Computed values

VCr3Se3S3 (space group P1) by HISS (remark: not the ground state) => theoretical energy gap 1.08 eV
Ga₄SrBaO₈ (space group P3̄1m), at the lattice parameters of BaSrAl₄O₈ by RS-DDH => theoretical minimum vertical band gap 6.114 eV
Ru3Zn2Si (space group Cmmm) by SevenNet-l3i5 (machine-learned potential) => minimum optical phonon frequency ω_min at the Γ point (imaginary modes negative) -44.83 cm^-1
AlCuNiTa (space group F4̄3m) by EAM (force field) => minimum optical phonon frequency ω_min at the Γ point (imaginary modes negative) 173.0 cm^-1
Cu2Si (space group Fm-3m) by vdW-DF3-opt1 (remark: without LO-TO splitting) => ω_max(Γ) 332 cm^-1
Ni₂LaAlAs₂ (space group P3̄m1) by DFT (LDA) => volume 16.0 Å^3/atom
Ba4Se3Te (space group I4/mmm), +1% uniaxial strain along [110], other dimensions held by DFT-HSE06 => theoretical minimum vertical band gap 2.654 eV
In₂Ni (space group I4/mcm) by DFT-PBEsol => bulk modulus B 91 GPa
Ca₄N₂ClI (space group R3̄m) by r²SCANh+SOC => theoretical minimum vertical band gap 3.468 eV
Ru₂CaSrGe₂ (space group P4mm) by DFT-PBEsol => minimum optical phonon frequency ω_min at the Γ point (imaginary modes negative) 107.0 cm^-1
Rb₃Cs₃Cl₂Br₄ (space group C2) by optB88-vdW => enthalpy of formation -2.18 eV atom⁻¹
Pd₂ZrP₂ (space group P3̄m1) by PBEsol+DMFT => largest local d moment surviving at long times in the paramagnet 0.024 Bohr magnetons, largest instantaneous d-shell moment m_inst 0.805 Bohr magnetons, m*/m_band 1.028
Hf₂GePtS₈ (space group C2/m) by DFT-HSE06 => volume 21.6 Å^3/atom
SnNaAs (space group R3m) by RPA@r²SCAN => enthalpy of formation -0.40 eV atom⁻¹
Mg₂Si₂PSbAs₂ (space group C2), +3% biaxial strain in (001), no Poisson relaxation by DFT-HSE06 => theoretical minimum vertical band gap 1.552 eV
TiAl3-type Pt₃V, [110] axis strained uniaxially by -0.75% by DFT-PBEsol => average DOS within approximately ±0.2 eV of the Fermi level 0.926 states/eV per atom, average v_F 3.123 10⁵ m/s, spin polarization P close to the Fermi level 25.95 %, highest spin moment of any atom 0.520 Bohr magnetons, ΔE vs. the undeformed cell 0.877 meV/atom, longitudinal stress in uniaxial tension (+) or compression (−) -2.832 GPa [experimental value: unstrained Pt3V (phase not stated): ordered moment = 1 μB (for V, 1.7 K, atomically ordered)]